| Compound | Symmetry | Method | Remark | Result |
|---|---|---|---|---|
| Ba5OSe4 | I4 | r2SCAN+rVV10 | - | distance to the next valence band 0.00 eV |
| monoclinic C14H14MnN10 | P21/c | r2SCAN+rVV10 | - | volume 10 Å³/atom |
| PbBi2Te2Se2 | R-3m | HSE06 | - | computed least direct gap 0.73 eV; computed band gap with spin-orbit coupling 0.13 eV; computed least direct gap with spin-orbit coupling 0.13 eV |
| Zr6GaSb2 | P-62m | r2SCAN | metallic, and in good metals electrons carry most of the heat | bulk over shear modulus 1.87; longitudinal sound speed 5.28 km/s; transverse sound speed 2.95 km/s; mean sound speed 3.28 km/s; Debye temperature 349 K; minimum lattice thermal conductivity 0.79 W/(m K) |